Computed values

Compound  Symmetry  System  Functional  Remark  Result
orthorhombic Pca2_1 Hf0.5Zr0.5O2 with Al and Sc on 6.25% and 6.25% of the cation sites and compensating V_O on 3.12% of the O sites  -  fully relaxed Hf14Zr14Al2Sc2O62 supercell, one special quasi-random structure  GGA-PBEsol  not checked against measurements; a more distorted form of the stress-free polar phase is lower  calculated electronic band gap (counting any defect levels) 3.52 eV
rhombohedral Pb2ZrTiO6  R3m  Zr-site Mo (MoZr)  r²SCAN  this charge state isn't settled  shortest Mo–O bond length, q = -4 2.09 angstrom; molybdenum displacement from the lattice site in the -4 charge state 0.13 angstrom
amorphous form of In2O3  -  In atom (bonded to 5 O; 2.86 Å from the defect) at interstitial H (charge +1; as a hydroxyl; nearest metals In at 2.5 Å, In at 2.5 Å, In at 2.6 Å, In at 2.7 Å and In at 2.8 Å)  r²SCAN  not checked against measurements; a learned potential made the glass; without the cell's charged background, about 0.2 eV higher per unit of positive charge; with the core hole its sign may differ  initial-state chemical shift of the In 1s binding energy from its mean in the defect-free film 0.35 eV; initial-state chemical shift of the In 1s XPS binding energy from the same atom's defect-free value 0.07 eV
Ir(111) surface with a 1/4 ML (2×2) oxygen overlayer in fcc hollow sites  -  C atom (in C10H10Co2O4; bonded to O and 2 Co, and to Ir of the surface) of reacted dicobalt hexacarbonyl tert-butylacetylene (split into C10H10Co2O4 (on Ir), CO (on Ir and O) and CO2 (with O from the slab, with no bond to the surface)), 0.98 nm⁻² coverage  RPBE ΔSCF on r²SCAN+rVV10 geometries  not checked against measurements; other products may be lower  core-level C 1s binding-energy shift (relative to C bonded to O and Co in gaseous CCTBA, after adding the adsorbate-free surface's work function) -1.99 eV
gas-phase reaction Ru(allyl)2 → Ru(allyl) + allyl  -  -  CCSD(T)//PBE0-D3(BJ)  not checked against measurements; a ground state's spin is unsure; the program warned about an electronic state  enthalpy of bond dissociation at 298 K 331.1 kJ mol⁻¹
tBuNH2 adsorbed on fluorinated monoclinic HfO2(-111), with 18.3 F per nm²  -  molecular adsorbate, areal density 0.76 nm⁻²  r²SCAN+rVV10  the surface is metastable, as it has a lower form; a bond of the surface opens  d_min(N_ads-Hf_surf) 2.34 angstrom; shortest N-H···F hydrogen bond length, from adsorbate H to acceptor F 1.97 angstrom; largest adsorption-induced change in C-N bond length 0.046 angstrom; largest-magnitude change in C-C bond length on adsorption (signed) -0.010 angstrom; largest adsorption-induced change in N-H bond length 0.010 angstrom
a free-standing (010) film of 2 cation layers cut from polar orthorhombic (Pca21) ZrO2  -  polar axis c, in-plane lattice relaxed, with areas as cut, bare  one-shot HSE06 on r²SCAN+rVV10 orbitals and geometries  not checked against measurements  energy of the uncleaved crystal above the bulk monoclinic phase (space group P21/c) 62.4 meV per cation
cerium-doped HfO2, antipolar orthorhombic phase (Pbca), dopant concentration 25% of cation sites  -  fully relaxed Hf24Ce8O64 supercell, one special quasi-random structure  r²SCAN  not checked against measurements  calculated electronic band gap (counting any defect levels) 2.28 eV
a-Al2O3 with a surface OH coverage of 7.2 per nm²  -  tetrakis(dimethylamido)hafnium adsorbed on a full inhibitor layer of butylphosphonic acid (bound by BuPO3H2 + OH* → PC4H10O3* + H2O; 5.4 per nm²), less one molecule per cell,, 1.11 nm² of surface per supercell  transition-state theory on r²SCAN+rVV10  not checked against measurements; one patch of a glass that a learned potential made; the reference layer relaxed to a lower form; the slab has a lower form; with estimated vibrations  activation energy of non-dissociative desorption at 250 °C (Arrhenius) 0.80 eV; log10(ν_des / s⁻¹) for desorption of the intact molecule at 250 °C 19.1; 150 °C rate constant for desorption as the intact molecule, as log10(k/s⁻¹) 9.6; 250 °C rate constant for desorption as the intact molecule, as log10(k/s⁻¹) 11.4; 350 °C rate constant for desorption as the intact molecule, as log10(k/s⁻¹) 12.6
beta-Si3N4  P63/m  Fe migration by the interstitial mechanism, path: the lowest for long-range travel along one line, charge +1  GGA-PBEsol  the supercell may bias an open shell's anisotropy; not checked against measurements  slope of migration energy vs. tensile biaxial strain in the (001) plane -52 meV/%; smallest signed change in migration barrier per unit tensile strain over all orientations, uniaxial stress along [100] -30 meV/%; largest (most positive) strain coefficient of the migration energy among orientations, under uniaxial tension along [100] 5 meV/%
InGaZnO4 in a low-density amorphous state at 5.24 g/cm³  -  In atom (bonded to 5 O; to 6 O without the defect; 3.94 Å from the defect) at an O vacancy holding one H (charge -1; as H on metal; the missing O was bonded to 1 Ga and 2 Zn; nearest metals Zn at 1.6 Å, Ga at 1.7 Å, Zn at 2.1 Å, Zn at 2.8 Å and Zn at 3.7 Å)  r²SCAN  not checked against measurements; a learned potential made the glass; it may ionize in a larger cell; metals trap two of the electrons, and in HSE06 such forms are almost never as stable as charge +1; without the cell's charged background, about 0.2 eV higher per unit of positive charge; with the core hole its sign may differ  initial-state chemical shift of the In 1s binding energy from its mean in the defect-free film 0.01 eV; initial-state chemical shift of the In 1s XPS binding energy from the same atom's defect-free value -0.10 eV
bcc Tl  -  r²SCAN geometry  LAK + Boltzmann transport with a constant mean free path  not checked against measurements; the lattice has imaginary phonons at 295 K in one or more functionals  transverse orbital magnetoresistance ratio averaged over three axes for field times mean free path of 100 T nm 0.84 %; transverse orbital magnetoresistance ratio averaged over three axes for field times mean free path of 1000 T nm 19 %; longitudinal orbital magnetoresistance Δρ/ρ at Bℓ = 100 T nm, averaged over three axes 0.71 %; longitudinal orbital magnetoresistance Δρ/ρ at Bℓ = 1000 T nm, averaged over three axes 10 %
amorphous multicomponent oxide with In, Ga and Zn cations in a mole ratio of 2:3:1  -  O atom (bonded to 1 In, 1 Ga and 1 Zn; 3.37 Å from the defect) at interstitial H (charge -1; as H on metal; nearest metals In at 1.8 Å, In at 2.1 Å, Ga at 2.9 Å, In at 3.0 Å and Ga at 3.4 Å)  r²SCAN  not checked against measurements; a learned potential made the glass; usually not the lowest form at this charge; without the cell's charged background, about 0.2 eV higher per unit of positive charge; with the core hole its sign may differ  initial-state chemical shift of the O 1s binding energy from its mean in the defect-free film -0.47 eV; initial-state chemical shift of the O 1s XPS binding energy from the same atom's defect-free value -0.01 eV
hydrolytic Si–N scission mediated by aqueous HF in a Si(NH2)2F-NHSiH3 cluster representing silicon nitride  -  microsolvated by 3 extra waters, 1 mol/L etchant, associative route  ωB97M-V/C-PCM//B3LYP-D4  this method missed its lab check  free energy of the pre-reaction complex with respect to the isolated reactants at 25 °C 22.7 kJ mol⁻¹; free energy of the Si–O bond-forming transition state TS1 relative to the isolated reactants at 25 °C 37.4 kJ mol⁻¹; free energy of intermediate 1 (adduct) at 25 °C with respect to the separated reactants 5.4 kJ mol⁻¹; ΔG(separated reactants → TS2) at 25 °C with 3 H transfers in TS2 42.0 kJ mol⁻¹; second-intermediate free energy referenced to the free reactants (adduct, 25 °C) -18.3 kJ mol⁻¹; G(TS3, 2 H transfers) − ΣG(isolated reactants) at 25 °C -0.1 kJ mol⁻¹
otherwise H-covered Ge(001)-2×1  -  reaction PH2C(CH3)3(g) → PHC(CH3)3* + H* (dissociative adsorption) at the two atoms of one dimer (bare Ge and bare Ge), 2.56 nm² cell  r²SCAN+rVV10  -  TS distance between the P and Ge atoms that become bonded 2.33 angstrom; TS distance between the H and Ge atoms that become bonded 1.99 angstrom; transition-state interatomic distance of the P–H bond broken in the reaction 1.63 angstrom; lower bound on the TS imaginary frequency 768 cm-1
LaPd2Si2  I4/mmm  r2SCAN structure  LAK + Boltzmann transport with a constant mean free path  not checked against measurements  transverse orbital magnetoresistance ratio averaged over three axes for field times mean free path of 100 T nm 0.75 %; transverse orbital magnetoresistance ratio averaged over three axes for field times mean free path of 1000 T nm 19 %; longitudinal orbital magnetoresistance Δρ/ρ at Bℓ = 100 T nm, averaged over three axes 0.24 %; longitudinal orbital magnetoresistance Δρ/ρ at Bℓ = 1000 T nm, averaged over three axes 9.8 %
gas-phase reaction Hf(OMe)3(OiPr) → Hf(OH)(OMe)3 + propene  -  -  PBE0-D3(BJ)  not checked against measurements  reaction enthalpy at 298 K 76.7 kJ mol⁻¹; reaction entropy change at 298 K, 1 bar 196 J/(mol K)
2H-WSe2  P63/mmc  Re on W's site  r²SCAN+rVV10  the spin is unsure  unpaired-electron count n_unp at a net charge of +1 0.0; unpaired-electron count n_unp at a net charge of 0 1; unpaired-electron count n_unp at a net charge of -1 0.0; local magnetic moment on the Re atom in charge state 0, within its PAW sphere 0.52 μB
gaseous MoSCl2⁻  -  anion of: dichlorosulfidomolybdenum  ωB97M-V//ωB97X-D3(BJ)  -  spin degeneracy of the electronic ground state 4
amorphous multicomponent oxide with In, Ga and Zn cations in a mole ratio of 5:1:3  -  In atom (bonded to 6 O; 3.86 Å from the defect) at an O vacancy holding one H (charge -1; as H on metal; the missing O was bonded to 2 In, 1 Ga and 1 Zn; nearest metals In at 1.8 Å, In at 1.9 Å, In at 2.7 Å, In at 3.3 Å and Ga at 3.6 Å)  LAK on r²SCAN geometries  such values missed their lab check, which had only other elements; a learned potential made the glass; it may ionize in a larger cell; metals trap two of the electrons, and in HSE06 such forms are almost never as stable as charge +1  C_Q (e²qQ/h) of ¹¹⁵In 219 MHz
CH2CHCH adsorbed on Pt(111)  -  -  rev-vdW-DF2  this method missed its lab check  E_f (vs. CH4(g), H2(g)) 2.22 eV
gas-phase reaction Ir(allyl)(cod) → Ir(allyl) + cod  -  cod: 1,5-cyclooctadiene  PBE0-D3(BJ)  -  r_min(Ir–C), leaving ligand, reactant 2.123 angstrom; longest Ir-C(leaving ligand) distance in the reactant geometry 2.140 angstrom; summed Wiberg-Mayer bond order to the departing ligand 2.07; q_Bader(leaving ligand) in the reactant -0.20 e; electronic bond dissociation energy without fragment relaxation 554 kJ mol⁻¹
H migration (outward) at CoSi2(111) (Si termination)  -  least strongly bound atom of the H adlayer (10.1 nm⁻², 5 per cell), from its lowest-energy site within 2.58 Å below the surface to its lowest-energy adsorption site, other adatoms remaining on the surface  BEEF-vdW on rescaled rev-vdW-DF2 geometries  not checked against measurements; the thin clean slab is slightly more stable with its upper planes slid; the saddle leads to a state with another adatom moved  overall barrier height excluding zero-point energy 0.52 eV
clean TiN(100)  -  reaction Ru(EtCp)(dmpd) → Ru(EtCp)* + dmpd* (Ru(EtCp)(dmpd) = (2,4-dimethylpentadienyl)(ethylcyclopentadienyl)ruthenium) at a full inhibitor layer of butylphosphonic acid (bound by BuPO3H2 → PC4H10O3* + ½ H2; 5.6 per nm²), 1.78 nm² of surface per supercell  rev-vdW-DF2//r²SCAN+rVV10  not checked against measurements; a structure isn't fully relaxed; a surface atom is drawn up, over an unknown barrier; from a constrained structure, not a true saddle; its electronic state is in doubt  transition-state energy relative to the separated reactants 10.88 eV; energy barrier with respect to the adsorbed state 11.28 eV; shift of the transition-state energy by the inhibitor, inhibited less uninhibited surface, each at its best site 10.50 eV